Simulation summary

Crystal; Symmetry; Case; Functional; Remark; Axial ⁴⁷Ti hyperfine coupling b (A∥ = a + 2b) [MHz]
tetragonal SrTiO3; I4/mcm; Pd on Ti's site, charge -2, spin 1, about Ci symmetry, nucleus: Ti with 6 O at 1.80 to 2.02 Å, 3.89 Å from the atom with the most spin, mean of 2 alike; PBEsol on HSE06 geometries; "hardly checked against measurements for such a metal; some of the distortion may be the host's own; the orbital term is left out, and may be large"; -0.83
monoclinic HfO2; P21/c; F on O's site next to Ti on Hf's site, charge -1, spin 1, on the O site with 3 Hf at a mean 2.08 Å, about C1 symmetry, nucleus: Ti with 6 O at 2.13 to 2.34 Å and 1 F at 2.22 Å, part of the defect and with the most spin; PBEsol on HSE06 geometries; "transition-metal guests' couplings missed their lab check; the orbital term is left out, and may be large"; -3.09
4H-SiC; P63mc; Ti on Si's site next to interstitial O, 4H polytype, charge -1, spin 1/2, on the quasi-cubic site of Si, about Cs symmetry, nucleus: Ti with 1 O at 1.95 Å and 4 C at 2.03 to 2.08 Å, part of the defect and with the most spin; DD-PBE0 on HSE06 geometries; "transition-metal guests' couplings missed their lab check; this charge is never the stable one; sensitive to the k-mesh; rough, as it's sensitive to the k-mesh; the orbital term is left out, and may be large"; -9.41